## (112) TlAgCdTe3 surface in Cm
r2SCAN+rVV10 results
E_surf: 0.36 J/m2

## (11-3) LaPd3Sb2 surface in C2/m
DFT (r2SCAN) results
E_surf: 0.87 J/m2

## (010) Zn3TeSe2 surface in Imm2
r2SCAN+rVV10 results
E_surf: 0.49 J/m2

## Rh4AlGe3 in R3, (10-11) surface
DFT (r2SCAN) results
E_surf: 1.31 J/m2

## MnFeSi2 in P21, (102) surface
DFT (r2SCAN) results
E_surf: 1.91 J/m2

## (10-10) Hf3GaC2 surface in P6_3/mmc
DFT (r2SCAN) results
E_surf: 2.08 J/m2

## (001) Ba4Hf3S10 surface in I4/mmm
r2SCAN+rVV10 results
E_surf: 0.46 J/m2

## chalcopyrite CuAlSe2 in I-42d, (102) surface
r2SCAN+rVV10 results
E_surf: 0.67 J/m2